First-principles data

Within r²SCAN molecular dynamics, a recoiling O atom in InGaZnO4 (layered, Ga/Zn-ordered structure, axes b < a < c, bonded to 3 In and 1 Zn, 182-atom cell at 0 K, kicked about 3° off [010], 43° from pointing at a bonded neighbour, on a line that passes 0.2 Å from the O atom 3.3 Å ahead, one trajectory after a recoil of 14.3 eV) (remark: may be off, as a trajectory didn't conserve energy well) is found to have a distance of the primary knock-on atom (PKA) from its initial position at 28.71 fs of 2.59 Å, a distance of the primary knock-on atom (PKA) from its initial position at 42.85 fs of 3.09 Å, a distance of the primary knock-on atom (PKA) from its initial position at 62.14 fs of 3.18 Å, a distance of the primary knock-on atom (PKA) from its initial position at 92.6 fs of 3.83 Å, a distance of the primary knock-on atom (PKA) from its initial position at 142.03 fs of 3.58 Å and a distance of the primary knock-on atom (PKA) from its initial position at 208.13 fs of 3.66 Å.

Within r²SCAN molecular dynamics, a recoiling Al atom in AlSb (space group F-43m) (bonded to 4 Sb, 144-atom cell at 0 K, kicked along [0.27 -0.77 1], 48° from pointing at a bonded neighbour, on a line that passes 1.1 Å from the Al atom 4.2 Å ahead, one trajectory after a recoil of 9.95 eV) is found to have a distance of the primary knock-on atom (PKA) from its initial position at 405.86 fs of 4.59 Å and a distance of the primary knock-on atom (PKA) from its initial position at 610.39 fs of 4.92 Å.

Within r²SCAN molecular dynamics, the O knock-on in HfO2 (baddeleyite-type monoclinic phase with a < b < c and β = 99°, 192-atom cell, T = 0 K, one run, primary knock-on atom bonded to 3 Hf, launched with 27.1 eV at ~3° off [100] and 34° from head-on with a bonded neighbour, aimed to miss the O atom 2.8 Å ahead by 1.1 Å) is found to have a distance of the primary knock-on atom (PKA) from its initial position at 2.49 fs of 0.44 Å, a distance of the primary knock-on atom (PKA) from its initial position at 3.74 fs of 0.66 Å, a distance of the primary knock-on atom (PKA) from its initial position at 5.69 fs of 0.95 Å, a distance of the primary knock-on atom (PKA) from its initial position at 8.66 fs of 1.31 Å, a distance of the primary knock-on atom (PKA) from its initial position at 12.74 fs of 1.75 Å and a distance of the primary knock-on atom (PKA) from its initial position at 18.56 fs of 2.38 Å.